DFT results

Task: estimate the r²SCAN+rVV10 result for KCaBi in P4/nmm.
Answer: E_form -0.86 eV per atom

Q: What does r²SCAN+rVV10 give for Ba2Rh3Pd in R-3m?
A: The E_form is -0.28 eV per atom.

Task: estimate the r²SCAN result for Zr2CoCu in Fm-3m.
Answer: E_form -0.20 eV per atom

Q: What does r²SCAN+rVV10 give for LiTlS in P4/nmm?
A: The E_form is -0.93 eV per atom.

Task: estimate the r²SCAN result for AuAlS2 in R-3m.
Answer: E_form -0.86 eV per atom

Q: What does PBEsol give for Lu2NiIr in Fm-3m?
A: The E_form is -0.70 eV per atom.

Task: estimate the r²SCAN result for Y2O2(SO4) in C2/c.
Answer: E_form -2.95 eV per atom

Q: What does r²SCAN give for AgSnSbSe3 in Pmn2_1?
A: The E_form is -0.29 eV per atom.

Q: What does r²SCAN+rVV10 give for Ge3Se2Br2 in P2_1?
A: The E_form is -0.33 eV per atom.

Q: What does r²SCAN+rVV10 give for RaHfS3 in Pnma?
A: The E_form is -2.11 eV per atom.

Task: estimate the r²SCAN+rVV10 result for 6H-PbI2.
Answer: E_form -0.73 eV per atom
Experiment gives PbI2 (trigonal, P-3m1) a formation enthalpy of -175.5 kJ/mol (298 K).

Task: estimate the PBEsol result for AuSnSb in P6_3/mmc.
Answer: E_form 0.05 eV per atom

Task: estimate the r²SCAN+rVV10 result for KMgHF2 in P4/mmm.
Answer: E_form -2.53 eV per atom

Task: estimate the r²SCAN result for LiZnGa in P63/mmc.
Answer: E_form -0.23 eV per atom

Q: What does r²SCAN+rVV10 give for Tl5Te3 in I4/mcm?
A: The E_form is -0.34 eV per atom.
Measurements on Tl5Te3 (I4/mcm) find a formation enthalpy of -216.7 kJ/mol, or -0.2807 eV/atom (298 K).

Task: estimate the r²SCAN result for InSbO4 in P2/c.
Answer: E_form -1.71 eV per atom